crystal, space group, system, functional, remark, magnetization M [Bohr magnetons per atom]
monoclinic V₄Se₃S₅, "Cm, #8", -, HSE06+D3(BJ), -, 0.3
tetragonal Sc₄HfTiIn₆, "I4/mmm, #139", -, PBEsol+SOC, -, 0.0
rhombohedral CaMnF₆, "R3̄m, #166", on the lattice of SrMnF6, r²SCAN, -, 0.4
cubic Sr₆AlFeO₂, "Fm3̄m, #225", -, PBEsol, doubtful, 0.2